DFT results

Crystal; System; Functional; Remark; Minimum energy thermochemically required for the reaction at 0 K [eV]
the gas-phase dissociative electron attachment e⁻ + TiCl(NMe2)2 → Ti(NMe2)2⁻ + Cl; -; r²SCAN-D4//ωB97X-D3(BJ); not checked against measurements; 4.95
dissociative electron attachment to gas-phase BBrI yielding Br⁻ and BI; -; PBE0-D3(BJ)//ωB97X-D3(BJ); not checked against measurements; -0.02
dissociative electron attachment to gas-phase RuH₄ yielding H⁻ and RuH₃; -; B2GP-PLYP-D3(BJ)//ωB97X-D3(BJ); not checked against measurements; 2.43
gas-phase dissociative ionization e⁻ + AlMe2(OSiH3) → AlMe(OSiH3) + CH3⁺ + 2 e⁻; -; CCSD(T)//ωB97X-D3(BJ); not checked against measurements; 13.34
the gas-phase dissociative ionization e⁻ + SbH → Sb + H⁺ + 2 e⁻; -; B2GP-PLYP-D3(BJ)//ωB97X-D3(BJ); not checked against measurements; 15.99
gas-phase EI fragmentation pathway TeHBr + e⁻ → TeH + Br⁺ + 2e⁻; -; ωB97M-V//ωB97X-D3(BJ); not checked against measurements; 13.64
gas-phase ion-pair dissociation e⁻ + RuCl₂(OH) → RuCl(OH)⁺ + Cl⁻ + e⁻; -; B2GP-PLYP-D3(BJ)//ωB97X-D3(BJ); "not checked against measurements; a ground state's spin is unsure"; 8.21
dissociative attachment of a free electron to ZrHF (gas phase, products ZrH⁻ and F); -; PBE0-D3(BJ)//ωB97X-D3(BJ); not checked against measurements; 5.98
gas-phase dissociative electron attachment e⁻ + GeMeBr2 → GeMeBr + Br⁻; -; PBE0-D3(BJ)//ωB97X-D3(BJ); not checked against measurements; -1.06
gas-phase dissociative ionization e⁻ + InH2(NMe3) → InH(NMe3) + H⁺ + 2 e⁻; -; B2GP-PLYP-D3(BJ)//ωB97X-D3(BJ); not checked against measurements; 15.12
process e⁻ + SiCl₂(NH₃) → SiCl₂⁻ + NH₃ (DEA, gas phase); -; ωB97M-V//ωB97X-D3(BJ); not checked against measurements; -0.23
gas-phase ion-pair formation e⁻ + HNEt2 → CH3CH2NHCH2CH2⁺ (rearranged) + H⁻ + e⁻; parent molecule: diethylamine; B2GP-PLYP-D3(BJ)//ωB97X-D3(BJ); not checked against measurements; 8.43
gas-phase EI fragmentation SiH₂FI + e⁻ → [SiH₂I]⁺ + F + 2e⁻; -; ωB97M-V//ωB97X-D3(BJ); not checked against measurements; 13.99
e + SiH(OH)₃ → OH + SiH(OH)₂+ + 2e (dissociative ionization, gas phase); -; CCSD(T)//ωB97X-D3(BJ); not checked against measurements; 12.66
gas-phase ion-pair formation e⁻ + SbEtCl2 → SbEtCl⁺ + Cl⁻ + e⁻; -; B2GP-PLYP-D3(BJ)//ωB97X-D3(BJ); not checked against measurements; 7.74
gas-phase ion-pair formation e⁻ + AlBr3(OMe2) → AlBr3⁻ + Me2O⁺ + e⁻; -; ωB97M-V//ωB97X-D3(BJ); not checked against measurements; 9.65
gas-phase dissociative ionization e⁻ + Zr(NH2)3(NMe2) → Zr(NH2)3⁺ + NMe2 + 2 e⁻; -; r²SCAN-D4//ωB97X-D3(BJ); not checked against measurements; 9.22
dissociative electron attachment to gas-phase HfCl₄ yielding Cl⁻ and HfCl₃; -; B2GP-PLYP-D3(BJ)//ωB97X-D3(BJ); not checked against measurements; 1.74
dissociative attachment of a free electron to B(O)H (gas phase, products BO⁻ and H); -; PBE0-D3(BJ)//ωB97X-D3(BJ); not checked against measurements; 2.22
dissociative attachment of a free electron to InH₃(PH₃) (gas phase, products InH₂(PH₃)⁻ and H); -; B2GP-PLYP-D3(BJ)//ωB97X-D3(BJ); not checked against measurements; 1.88
gas-phase ion-pair formation e⁻ + CoCl2(py) → CoCl2⁻ + pyridine⁺ + e⁻; py: pyridine; PBE0-D3(BJ)//ωB97X-D3(BJ); not checked against measurements; 7.86
gas-phase EI fragmentation ZrO₂ + e⁻ → [ZrO]⁺ + O + 2e⁻; -; CCSD(T)//ωB97X-D3(BJ); not checked against measurements; 13.31
electron attachment to an isolated SnF₂(OH)₂ molecule with dissociation into neutral SnF₂(OH) and the OH⁻ anion; -; r²SCAN-D4//ωB97X-D3(BJ); not checked against measurements; 1.88
the gas-phase dissociative ionization e⁻ + NbOCl → NbO⁺ + Cl + 2 e⁻; -; CCSD(T)//ωB97X-D3(BJ); "not checked against measurements; some of this molecule's thresholds have a large triples correction"; 11.62
gas-phase dissociative electron attachment e⁻ + AlCl2(OPh) → AlCl2 + OPh⁻; -; ωB97M-V//ωB97X-D3(BJ); not checked against measurements; 1.94
the gas-phase ion-pair formation e⁻ + TiF4(NHMe2) → TiF4⁻ + HNMe2⁺ + e⁻; -; B2GP-PLYP-D3(BJ)//ωB97X-D3(BJ); not checked against measurements; 7.55
gas-phase dissociative electron attachment e⁻ + tmeda → (CH3)2NCH2CH2N(CH2)CH3 + H⁻; parent molecule: tetramethylethylenediamine; r²SCAN-D4//ωB97X-D3(BJ); not checked against measurements; 3.00
gas-phase dissociative ionization e⁻ + SiI(NMe2) → SiI + NMe2⁺ + 2 e⁻; -; CCSD(T)//ωB97X-D3(BJ); "not checked against measurements; a ground state's spin is unsure; the ion is taken intact, though it has a lower isomer"; 12.88
process e⁻ + SiF₂(SH) → SiF₂⁻ + SH (DEA, gas phase); -; CCSD(T)//ωB97X-D3(BJ); not checked against measurements; 1.47
the gas-phase dissociative ionization e⁻ + C2H5I → CH3CHI⁺ + H + 2 e⁻; parent molecule: iodoethane; ωB97M-V//ωB97X-D3(BJ); -; 11.78
gas-phase dissociative ionization e⁻ + Hf(NH2)2(NMe2) → Hf(NH2)2 + NMe2⁺ + 2 e⁻; -; B2GP-PLYP-D3(BJ)//ωB97X-D3(BJ); "not checked against measurements; the spin-orbit correction may lower a closed shell slightly too much; a ground state's spin is unsure; the ion is taken intact, though it has a lower isomer"; 12.67
gas-phase EI fragmentation pathway C₆F₁₄ + e⁻ → CF₃CFCF₂CF₂CF₂CF₃ + F⁺ + 2e⁻; parent molecule: perfluorohexane; PBE0-D3(BJ)//ωB97X-D3(BJ); -; 22.12